Crystal; Case; Functional; Remark; Harmonic wavenumber (intensity-weighted mean) [cm-1]
Q³ α-cristobalite SiO₂(101) surface (4.9 SiOH nm⁻²); "band of the rock of CH3 bonded to C (mixed with the rock of CH3 bonded to N; the highest in wavenumber of 3 such; 4 modes per cell) at the reacting site after the step O-H* + Hf(NEtMe)4 → O-Hf(NEtMe)3* + HNEtMe, lateral cell size 1.6 nm²"; rev-vdW-DF2; "such values missed their lab check in r2SCAN+rVV10; the product may have lower forms"; 1050